DFT results

## non-crystalline Nb$_2$O$_5$, reaction Nb-O + NH3 → Nb-NH2 + H-O of one molecule with one Nb-O bond, one 3.39 Å Nb–O bond, chosen for its low transition state, attacked Nb coordinated to 5 O, leaving O coordinated to 2 Nb, angles 113° and 134° to the bond, before the molecule is introduced
r2SCAN+rVV10 results
remark: a learned potential made the glass
Bader charge of the attacked Nb: 2.77 e
Bader charge of the leaving O: -1.08 e